Simulation summary

ωB97M-V//ωB97X-D3(BJ) gives the gas-phase dissociation TeMe(NEt2)⁺ → Te(NEt2) + CH3⁺ (remark: not checked against measurements; the ion is at best metastable) a dissociation energy at 0 K of 4.80 eV. ωB97M-V//ωB97X-D3(BJ) gives the gas-phase dissociation NbCl4(NEtMe)⁺ → NbCl3(NEtMe)⁺ + Cl (remark: not checked against measurements; the ion is at best metastable) a dissociation energy at 0 K of 1.56 eV. ωB97M-V//ωB97X-D3(BJ) gives the gas-phase dissociation CoCp(CO)(thf)⁻ (in loosely held pieces) → Co(CO)(thf)⁻ (as loosely held pieces) + Cp (thf: tetrahydrofuran) (remark: not checked against measurements; spin-contaminated) a dissociation energy at 0 K of 4.12 eV. ωB97M-V//ωB97X-D3(BJ) gives the gas-phase dissociation LaCl2(OtBu)⁺ → LaCl2 + OtBu⁺ (rearranged) (remark: not checked against measurements) a dissociation energy at 0 K of 1.96 eV. ωB97M-V//ωB97X-D3(BJ) predicts that the gas-phase dissociation CrO2Et2⁺ (rearranged) → CrO2Et + C2H5⁺ (remark: not checked against measurements; unsure, as CCSD(T) disagrees; the double hybrid and the other functionals disagree) has a dissociation energy at 0 K of 2.11 eV. ωB97M-V//ωB97X-D3(BJ) predicts that the gas-phase dissociation VH(NHMe)3⁻ → V(NHMe)3⁻ + H (remark: not checked against measurements) has a dissociation energy at 0 K of 2.91 eV. ωB97M-V//ωB97X-D3(BJ) predicts that NiPr₂ elimination from gaseous MgCl(NiPr₂)⁺ yielding MgCl⁺ (remark: not checked against measurements) has a dissociation energy at 0 K of 3.45 eV. ωB97M-V//ωB97X-D3(BJ) gives the gas-phase dissociation La(NH2)(OEt)2⁻ → La(OEt)2⁻ + NH2 (remark: not checked against measurements) a dissociation energy at 0 K of 3.60 eV. ωB97M-V//ωB97X-D3(BJ) predicts that the gas-phase dissociation NbF5(SMe2)⁺ (in loosely held pieces) → NbF5⁺ + Me2S (remark: not checked against measurements) has a dissociation energy at 0 K of 5.00 eV. ωB97M-V//ωB97X-D3(BJ) gives the gas-phase dissociation TiCl3(Me-amd)⁻ → TiCl2(Me-amd) + Cl⁻ (Me-amd: N,N'-dimethylacetamidinato) (remark: not checked against measurements) a dissociation energy at 0 K of 1.93 eV. ωB97M-V//ωB97X-D3(BJ) predicts that the gas-phase dissociation AsH(NEt2)2⁺ → AsH(NEt2) + NEt2⁺ (rearranged) (remark: not checked against measurements) has a dissociation energy at 0 K of 0.18 eV. ωB97M-V//ωB97X-D3(BJ) predicts that the gas-phase dissociation MgCp(iPr)⁻ → Mg(iPr) + Cp⁻ (remark: not checked against measurements; the ion is at best metastable) has a dissociation energy at 0 K of 1.70 eV.